DFT results

Task: estimate the DD-PBE0 on HSE06 geometries result for an Ir_Si center in diamond cubic Si (charge 0, spin 1/2, about C3v symmetry, nucleus: Si with 4 Si at 2.35 to 2.36 Å, 7.62 Å from the atom with the most spin, mean of 3 alike) (remark: rough, as it's sensitive to the k-mesh; the isotropic part lacks core polarization).
Answer: A_iso(²⁹Si) -4.75 MHz and anisotropic HF interaction constant b for ²⁹Si (defined by A∥ = a + 2b) -1.16 MHz